Compound	Case	Functional	Remark	Result
the reaction CH3CH(CH3)NH2* → CH3C(CH3)NH2* + H* on Rh(111)	-	RPBE//rev-vdW-DF2	not checked against measurements	reaction energy (each species adsorbed separately) 0.31 eV
clean tungsten (110) surface	reaction [C5H7O2]* + HfCpCl3 → Cl* + [C5H7O2]Hf(C5H5)Cl2* (HfCpCl3 = trichloro(cyclopentadienyl)hafnium) at a full inhibitor layer of acetylacetone (enol) (bound by Hacac → C5H7O2* + ½ H2; 2.7 per nm²), A = 1.48 nm² per cell	optB88-vdW//r2SCAN+rVV10	not checked against measurements	reaction energy (from the separated reactants to the adsorbed products) 0.06 eV
CH₃OH* dissociation to CH₂OH* + H* on Si-terminated PtSi(011) (cell axes ordered b < a < c)	-	rev-vdW-DF2	not checked against measurements	reaction energy (each species adsorbed separately) -0.48 eV
dried amorphous SiO2, with strained, exposed Si and 1.4 free OH per nm²	reaction BCl3 → BCl2* + Cl*, 1.45 nm² cell	rev-vdW-DF2//r2SCAN+rVV10	not checked against measurements; one patch of a glass that a learned potential made; the slab has a lower form	reaction energy (from the separated reactants to the adsorbed products) -1.67 eV
CH* -> C* + H* on Al-terminated RuAl(100)	-	RPBE//rev-vdW-DF2	not checked against measurements	reaction energy (each species adsorbed separately) 0.43 eV
the reaction AlCl* + H* → Al* + HCl* on Ni(111)	-	rev-vdW-DF2	this method puts whole depositions too far uphill	reaction energy (each species adsorbed separately) 2.23 eV
clean TiN (100) facet	reaction HfCp2Me2 → C12H15Hf* + H* (by C-H scission, with the H going to the surface's N; HfCp2Me2 = bis(cyclopentadienyl)dimethylhafnium), A = 1.16 nm² per cell	r2SCAN+rVV10	not checked against measurements	reaction energy (from the separated reactants to the adsorbed products) -0.28 eV
bare Ru(0001)	reaction Ru(tmm)(CO)3 → Ru(tmm)(CO)2* + CO* (Ru(tmm)(CO)3 = tricarbonyl(trimethylenemethane)ruthenium) at a full inhibitor layer of ethanol (bound by EtOH → C2H5O* + ½ H2; 5.7 per nm²), 1.57 nm² cell	optB88-vdW//r2SCAN+rVV10	not checked against measurements; the inhibitors move aside, over an unknown barrier	reaction energy (from the separated reactants to the adsorbed products) -1.19 eV
reaction O2* → 2 O* on Ru/Si-terminated CsCl-type RuSi(110) precovered with 13.4 O per nm²	in-plane cell area 0.97 nm²	RPBE//rev-vdW-DF2	not checked against measurements; the surface itself rearranges; the layer rearranges into a higher form than its reference, and a lower one may exist; an adsorbed state may be short-lived; it may split as it lands; the layer rearranges into a lower form than its reference; the layer has a lower arrangement that the search missed; may include a further rebuilding of the surface	reaction energy (each species adsorbed separately) -2.84 eV
breakdown of SiH₃SiH already adsorbed on Co/Si-terminated CoSi(100) into SiH₃* and SiH*	-	r2SCAN+rVV10//rev-vdW-DF2	not checked against measurements; the slab's lower magnetic state isn't used	reaction energy (each species adsorbed separately) 0.19 eV
*CH₂CH(CH₂)OH → *CH₂C(CH₂)OH + *H over Ir(111)	-	rev-vdW-DF2	not checked against measurements	reaction energy (each species adsorbed separately) -0.20 eV
MoO₂Br₂_ads → MoO₂Br_ads + Br_ads on silicon-terminated tetragonal MoSi₂(112)	-	r2SCAN+rVV10//rev-vdW-DF2	this method puts whole depositions too far uphill; the surface itself rearranges	reaction energy (each species adsorbed separately) -1.29 eV